First-principles data

formula; symmetry; theory; minimum over directions of the r2SCAN phonon-limited resistivity ρ at 300 K [μΩ-cm]; ratio of the largest to the smallest principal resistivity calculated with r2SCAN; ρ_ph(77 K) from Ziman's formula with r2SCAN [μΩ-cm]; temperature coefficient of the phonon-limited resistivity at 300 K in r2SCAN [% per K]; r2SCAN Drude scattering time τ at 300 K [fs]; r2SCAN plasma frequency [eV]
Ti3AlH; Pm-3m; r2SCAN; 74.63; 1; 8.24; 0.386; 8.5; 2.79